| Crystal | Case | Functional | Remark | Cl 2p3/2 BE shift (reference: Cl attached to Si in SiCl₄ vapor) [eV] |
|---|---|---|---|---|
| bare amorphous Al2O3 | Cl atom (bonded to Al of the surface; one of 2 alike) of reacted SiCl4 (split into Cl2Si (on O) and 2 × Cl (on Al)), coverage 0.90 per nm² | PBEsol ΔSCF on r²SCAN+rVV10 geometries | not checked against measurements; one small patch, and a learned potential made the glass; other products may be lower | -2.23 |